r2SCAN run on TiRuTeO7 (P21/c) finished: formation energy = -1.73 eV/atom
HSEsol run on K3SmSb2 (Ibam) finished: formation energy = -0.74 eV/atom
r2SCAN run on FeSiP (P4/nmm) finished: formation energy = -0.06 eV/atom
r²SCAN+U run on F3 Li1 V1 (R3c, no. 161) finished: formation energy = -3.05 eV/atom
PBEsol run on Ti4Cr2AlSn (P-4m2) finished: formation energy = -0.12 eV/atom
r2SCAN run on Co1 In1 Sn2 (Imma, no. 74) finished: formation energy = 0.08 eV/atom
r²SCAN+rVV10 run on Mo2 O7 W1 (P21, no. 4) finished: formation energy = -2.21 eV/atom
HSE06+D3 run on claudetite (As2O3) (P21/c, no. 14) finished: formation energy = -1.19 eV/atom [experimental value: formation enthalpy -313 kcal/mol for As4O6 (monoclinic, 298 K)]
r²SCAN+rVV10 run on Al1 C2 Ca1 (P1, no. 1) finished: formation energy = -0.25 eV/atom
r²SCAN+rVV10 run on Mg3 Rh2 Sb4 (R3, no. 146) finished: formation energy = -0.43 eV/atom
r²SCAN+rVV10 run on CuMnVSe4 (I222) finished: formation energy = -0.63 eV/atom
r²SCAN+rVV10 run on Cu1 Nb1 Sb1 Si1 (P4/nmm, no. 129) finished: formation energy = -0.21 eV/atom
r²SCAN+rVV10 run on Pt1 S2 Zn1 (Pnnm, no. 58) finished: formation energy = -0.65 eV/atom
r²SCAN+rVV10 run on Cr1 O7 Si1 Te1 (R-3m, no. 166) finished: formation energy = -1.78 eV/atom
r2SCAN run on SrGaS3 (P21/c) finished: formation energy = -1.39 eV/atom
r²SCAN+rVV10 run on Au2 Si1 Te5 W1 (P-4m2, no. 115) finished: formation energy = 0.23 eV/atom
HSE06 run on Cu2Mg4V2O11 (C2/m) finished: formation energy = -2.12 eV/atom
r²SCAN+U+rVV10 run on Cr2 Ni1 O6 Zr1 (P-1, no. 2) finished: formation energy = -2.54 eV/atom
r2SCAN run on CsKCoH3 (P3m1) finished: formation energy = -0.15 eV/atom
r2SCAN run on Li1 O4 Re1 (P42/mnm, no. 136) finished: formation energy = -1.98 eV/atom [experimental value: Li1 O4 Re1 (phase not stated): formation enthalpy -253.4 kcal/mol (298 K)]
PBEsol run on Be2 Lu3 Si3 (Cmcm, no. 63) finished: formation energy = -0.63 eV/atom
r²SCAN+rVV10 run on NiScAlS4 (P2/c) finished: formation energy = -1.35 eV/atom
rev-vdW-DF2 run on Ge1 Se3 Sn1 (C2/m, no. 12) finished: formation energy = -0.28 eV/atom
r2SCAN run on NaMn2P2 (P-3m1) finished: formation energy = -0.59 eV/atom